First-principles data

In2Ca3O6 (Pmc21, #26) by r2SCAN meta-GGA -> volume per atom 13 Å³/atom